TaLa3O7 (P-1) | r²SCAN | ratio of bulk modulus to shear modulus: 2.13 | longitudinal sound velocity: 5.85 km s⁻¹ | shear-wave speed cs: 3.14 km s⁻¹ | mean sound velocity vm: 3.51 km s⁻¹ | Debye temperature TD: 421 K | amorphous limit of the lattice thermal conductivity: 1.1 W m⁻¹ K⁻¹
Hg(NO3)I (Pnma) | r2SCAN+rVV10 | ratio of bulk modulus to shear modulus: 3.13 | longitudinal sound velocity: 2.03 km s⁻¹ | shear-wave speed cs: 0.96 km s⁻¹ | mean sound velocity vm: 1.08 km s⁻¹ | Debye temperature TD: 119 K | amorphous limit of the lattice thermal conductivity: 0.30 W m⁻¹ K⁻¹